In3AlP3As in P3m1
functional: r2SCAN meta-GGA
a: 4.121 Å
cell length c: 13.59 Å

CrPCl in P3m1
functional: rev-vdW-DF2
a: 3.451 Å
cell length c: 5.504 Å
mass density: 3.464 g/cc
average nearest-neighbor distance ⟨dNN⟩: 2.354 Å
average layer-to-layer distance: 5.504 Å

Cd2PI in P3m1
functional: DFT (PBEsol)
a: 4.349 Å
cell length c: 7.562 Å
mass density: 5.130 g/cc
average nearest-neighbor distance ⟨dNN⟩: 2.593 Å
minimum atomic pair distance r_min: 2.442 Å

SnSi3Ge4 in Amm2, with +2.4% equibiaxial strain applied parallel to (001)
functional: DFT (PBEsol)
a: 4.105 Å
unit-cell parameter b: 8.238 Å
cell length c: 11.13 Å

In3NPAs in P3m1, O_N defect, O doping level: 25%
functional: r2SCAN meta-GGA
a: 4.113 Å
cell length c: 9.836 Å
mean dopant-site bond length (CN = 4): 2.540 Å
relative change in volume per atom: 2.927 %

Mn3Fe3Si2 in R3m, Cr_Mn defect (next to 4 Fe and 4 Mn), Cr doping level: 8.33%
functional: DFT (PBE)
remark: doubtful
a: 3.956 Å
cell length c: 19.41 Å
mean dopant-site bond length (CN = 8): 2.412 Å
relative change in volume per atom: -0.301 %

La2IrAgSb2 in R3m, Mg substituting for Ag, 1 in 4
functional: DFT (PBE)
a: 4.726 Å
cell length c: 26.33 Å
mean dopant-site bond length (CN = 8): 3.114 Å
relative change in volume per atom: 1.173 %

FeCo5 in P-6m2
functional: DFT (PBEsol)
a: 2.458 Å
cell length c: 12.06 Å

PtAs in P63/mmc, Ge substituting for As, 6.25% Ge
functional: r2SCAN meta-GGA
a: 3.874 Å
cell length c: 5.466 Å
mean dopant-site bond length (CN = 6): 2.581 Å
relative change in volume per atom: -0.204 %

W2MoGe2Si4 in Fmm2
functional: r2SCAN meta-GGA
a: 4.597 Å
unit-cell parameter b: 7.931 Å
cell length c: 13.78 Å
mass density: 9.537 g/cc
average nearest-neighbor distance ⟨dNN⟩: 2.599 Å
minimum atomic pair distance r_min: 2.578 Å

Pb2SSe in R-3m
functional: DFT (PBE)
a: 4.316 Å
cell length c: 21.14 Å
mass density: 7.675 g/cc
average nearest-neighbor distance ⟨dNN⟩: 3.033 Å
minimum atomic pair distance r_min: 3.013 Å

ZrMoTe8 in P422
functional: DFT (PBE)
a: 6.586 Å
cell length c: 7.039 Å

WMo3S8 in P-6m2
functional: PBE+D3(BJ)
a: 3.150 Å
cell length c: 24.19 Å

Nb2S3Se in P3m1
functional: PBE+D3(BJ)
a: 3.329 Å
cell length c: 11.68 Å

MoCoSi in F-43m
functional: DFT (PBE)
a: 5.545 Å

VMn7N2 in P4/mmm
functional: DFT-LDA
remark: doubtful
a: 5.144 Å
cell length c: 3.738 Å
mass density: 7.783 g/cc
average nearest-neighbor distance ⟨dNN⟩: 1.972 Å
mean bond length at the N site for 6-fold coordination: 1.835 Å

Pb4SSeTe2 in Pmm2
functional: DFT (PBE)
a: 4.453 Å
unit-cell parameter b: 6.384 Å
cell length c: 8.971 Å
mass density: 7.781 g/cc
average nearest-neighbor distance ⟨dNN⟩: 3.078 Å
mean bond length at the Pb site for 6-fold coordination: 3.174 Å

MgZn2O3 in P3m1, Ni_Zn defect (site 1 of 2), Ni doping level: 12.5%
functional: DFT-LDA
a: 3.193 Å
cell length c: 7.750 Å
mean dopant-site bond length (CN = 4): 1.930 Å
relative change in volume per atom: -0.403 %

BiSb3Se2Te4 in Cm
functional: PBE+D3(BJ)
a: 19.77 Å
unit-cell parameter b: 4.214 Å
cell length c: 7.308 Å
mass density: 6.829 g/cc
average nearest-neighbor distance ⟨dNN⟩: 2.989 Å
lattice parameter β (conventional cell): 97.03 degrees

Cs2HgS2 in Pbam
functional: DFT (PBEsol)
a: 7.914 Å
unit-cell parameter b: 10.10 Å
cell length c: 4.519 Å
mass density: 4.878 g/cc
average nearest-neighbor distance ⟨dNN⟩: 2.808 Å
mean shortest distance from S to any other atom: 2.311 Å

TiZrCN in P4mm, vanadium on the Zr site (next to 5 C and 1 N), V doping level: 25%
functional: r2SCAN meta-GGA
a: 3.124 Å
cell length c: 8.912 Å
mean dopant-site bond length (CN = 6): 2.246 Å
relative change in volume per atom: -4.184 %

Ta2WMo2 in Fmmm
functional: DFT (PBEsol)
a: 3.166 Å
unit-cell parameter b: 4.565 Å
cell length c: 22.43 Å
mass density: 15.11 g/cc
average nearest-neighbor distance ⟨dNN⟩: 2.711 Å
minimum atomic pair distance r_min: 2.684 Å

NbSnS3Se in Cm, Sb_S defect (site 5 of 6), site fraction 1/18
functional: r2SCAN+D3(BJ)
a: 13.16 Å
unit-cell parameter b: 3.584 Å
cell length c: 13.60 Å
average distance from the impurity site to its closest neighbour: 2.474 Å
relative change in volume per atom: 2.184 %

Si7C3Ge4 in Imm2, Ga_Si defect (site 6 of 7), Ga doping level: 14.3%
functional: DFT (PBEsol)
a: 3.350 Å
unit-cell parameter b: 3.610 Å
cell length c: 36.82 Å
mean dopant-site bond length (CN = 2): 2.070 Å
relative change in volume per atom: 0.811 %